Calculated properties

| crystal | symmetry | case | theory | maximum atomic displacement in the host lattice [angstrom] |
|---|---|---|---|---|
| GaBSb2 | P-4m2 | neutral B interstitial, 32-atom cell | r2SCAN meta-GGA | 0.762 |
| Nb5Te4 | I4/m, tetragonal | C_i⁰, 27-atom host supercell | GGA-PBEsol | 0.996 |